DFT results

Calculations on tetragonal FeTe [P4/nmm] with DFT (PBEsol) yield a total magnetic moment per atom of 1.01 μB per atom.

With DFT (LDA), we obtain for a TiSiO4(100) slab [Cmmm] (15.7 Å film) an ionization potential (IP) of 7.83 eV.

With DFT (PBE), we obtain for the (11-20) surface of InAuPdSn [P3m1] (8.4 Å film) a DOS within ~0.2 eV of E_F of 0.514 states/eV per atom.

With DFT (r2SCAN), we obtain for a neutral Zr-on-Ti antisite in ZrTiSi2 [Pmn21] (32-atom cell, from the pure elements) (remark: doubtful: it includes the strain energy of another functional's geometry) an E_form of -0.08 eV.

With PW91, we obtain for Cs4Li2InGaCl12 [I4/mmm] a conduction-band effective mass of 0.63 mₑ.

Calculations on the (001) surface of rock-salt CsCl [Fm-3m] (6.9 Å film) with DFT (PBEsol) yield an electron affinity of 1.07 eV.

With DFT (LDA), we obtain for a sheet of GeBiSbSe4 [R3m] (1 layer) a calculated bandgap of 0.00 eV.

With AM05, we obtain for CuBaO3 [P63/mmc] a DOS within ~0.4 eV of E_F of 0.773 states/eV per atom and a maximum local spin moment of 0.000 μB.